DFT results

Calculations on an O atom (bonded to 1 In and 2 Ga; 3.35 Å from the defect) at interstitial H (charge -1; as a hydroxyl; nearest metals Ga at 2.5 Å, Ga at 2.7 Å, In at 2.7 Å, Ga at 3.3 Å and Zn at 3.3 Å) in reduced-density amorphous InGaZnO4 (ρ = 5.24 g cm⁻³) with DFT (r2SCAN) (remark: not checked against measurements; a learned potential made the glass; metals trap two of the electrons, and in HSE06 such forms are almost never as stable as charge +1; includes a lasting rearrangement of the glass; without the cell's charged background, about 0.2 eV higher per unit of positive charge; with the core hole its sign may differ) yield an O 1s binding energy shift without final-state effects, relative to the O average in the defect-free film of -0.03 eV and an initial-state chemical shift of the O 1s XPS binding energy from the same atom's defect-free value of -0.56 eV.